DFT results

At the DFT-r2SCAN level, an O atom (neighbours Zn at 1.85 Å (which has 3 O), Zn at 1.91 Å (4 O), In at 2.17 Å (5 O); 2.7 Å from the defect) with the most spin in its sphere at interstitial H (charge 0; as H on metal; nearest metals Zn at 1.7 Å, Ga at 2.0 Å, Zn at 3.3 Å, Zn at 3.7 Å and In at 3.7 Å) in amorphous InGaZnO₄ with a low mass density of 4.75 g cm⁻³ (remark: a learned potential made the glass; the structure isn't a minimum in HSE06; this form is never the stable one in HSE06) shows a ¹⁷O Fermi contact term of -37.0 MHz, an oxygen-17 principal hyperfine parameter A of smallest magnitude of 5.0 MHz, a principal ¹⁷O hyperfine coupling constant of intermediate magnitude of 5.0 MHz and a largest-magnitude ¹⁷O A-tensor principal component of -120 MHz.